First-principles data

| crystal | system | method | remark | result |
|---|---|---|---|---|
| hydroxylated monoclinic HfO₂(1̄11) surface (2.3 terminal OH/nm², 2.3 bridging OH/nm²) | C atom (bonded to 3 H and Si; one of 3 alike) of intact adsorbed trimethyl(pyrrolidino)silane, at a coverage of 0.76/nm² | PBEsol ΔSCF on r²SCAN+rVV10 geometries | not checked against measurements | core-level C 1s binding-energy shift (relative to C bonded to 3 H and Si in gaseous SiMe3(NC4H8)) -0.39 eV |
| bixbyite (Ia-3) In₂O₃ with a hydroxylated (111) face carrying bridging OH at an areal density of 3.4 nm⁻² | C atom (in C9H24HfN3; bonded to 2 H, N and C; one of 3 alike) of the adsorbed product of the step O-H* + Hf(NEtMe)4 → O-Hf(NEtMe)3* + HNEtMe, at a coverage of 0.56/nm² | PBEsol ΔSCF on r²SCAN+rVV10 geometries | not checked against measurements; the product may have lower forms | C 1s XPS peak shift in binding energy, referenced to C with bonds to 2 H, N and C in Hf(NEtMe)4 vapour -1.35 eV |
| Ir(111) with one fcc-bound O atom per four top-layer Ir atoms (2×2 periodicity) | C atom (bonded to O and Co, and to O of the surface) of intact adsorbed CoCp(CO)2, at a coverage of 0.98/nm² | r²SCAN ΔSCF on r²SCAN+rVV10 geometries | not checked against measurements; partly dissociated, with a bond stretched by over 18%; at best metastable, as a reacted form is lower; a bond of the surface opens | ΔBE(C 1s) vs. C bonded to O and Co in CpCo(CO)2(g), adsorbate-free work function added -0.92 eV; initial-state part of the C 1s shift (relative to C bonded to O and Co in gaseous CoCp(CO)2, after adding the adsorbate-free surface's work function) 1.58 eV; final-state (screening) part of the C 1s shift (relative to C bonded to O and Co in gaseous CoCp(CO)2, after adding the adsorbate-free surface's work function) -2.50 eV |
| clean TiN(100) surface | C atom (bonded to 2 O, and to N of the surface) of intact adsorbed CO2, at a coverage of 0.86/nm² | r²SCAN ΔSCF on r²SCAN+rVV10 geometries | not checked against measurements | C 1s BE shift from C with 2 bonded O neighbors in CO₂ vapor (WF of the adsorbate-free surface added) -6.80 eV; initial-state C 1s CLS vs C bonded to 2 O in CO₂(g), after adding Φ of the adsorbate-free surface -1.65 eV; core-hole relaxation component of the carbon 1s binding energy shift relative to C bonded to 2 O in an isolated CO₂ molecule, vacuum-aligned by adding the work function of the adsorbate-free slab -5.15 eV |